At the r²SCAN level, KZr5S8 (C2/m) shows a calculated electronic band gap of 0.00 eV.
At the r²SCAN level, Cu2ZrGa (P63/mmc) shows a cell volume per atom of 15.1 Å^3/atom.